Simulation summary

the gas-phase reaction AlMe2(SMe) → AlMe2 + SMe was studied in a collision-limit estimate on PBE0-D3(BJ) (remark: not checked against measurements), where its upper-bound log10 k(p→∞) at 200 °C, with k in s⁻¹ equals -23.2, its upper-bound log10 k(p→∞) at 300 °C, with k in s⁻¹ equals -16.0 and its upper-bound log10 k(p→∞) at 400 °C, with k in s⁻¹ equals -11.0.